First-principles data

At the OFR2 level, P substituting for Se (next to 1 Pb and 5 Sn) in PbSn3Se4 (space group Cmmm) (1 in 16) (remark: doubtful: it includes the strain energy of another functional's geometry) shows a substitution energy of 1.0 eV.

At the r2SCAN level, Ge substituting for Sn in Zr3SnN (space group Cmcm) (1 in 6) shows a substitution energy of -0.5 eV.

At the r2SCAN+rVV10 level, cadmium on the zinc site (next to 8 Sc and 6 Zn) in Sc$_5$FeZn$_4$ (space group No. 123) (1-in-16 replacement) shows a substitution energy of 0.3 eV.

At the r2SCAN+rVV10 level, zinc on the nickel site (site 3 of 4) in MoNi$_9$Al$_2$ (space group No. 123) (1-in-36 replacement) (remark: doubtful: it includes the strain energy of another functional's geometry) shows a substitution energy of 0.2 eV.

According to r2SCAN, sodium on the scandium site in wolframite-type ScNbO$_4$ (space group No. 13) (1-in-4 replacement) has a substitution energy of 9.5 eV.

According to PBEsol, gallium on the cobalt site in Ba$_2$CoZnN (space group No. 123) (1-in-6 replacement) has a substitution energy of 0.7 eV.

At the WC level, manganese on the copper site (site 1 of 4) in ζ-Cu$_{10}$Sn$_3$ (space group No. 176) (1-in-20 replacement) (remark: doubtful: it includes the strain energy of another functional's geometry) shows a substitution energy of 0.7 eV.

According to r2SCAN+D3(BJ), bismuth on the selenium site (site 1 of 9) in Hf$_3$Zr$_2$SSe$_9$ (space group No. 156) (1-in-36 replacement) has a substitution energy of 2.8 eV.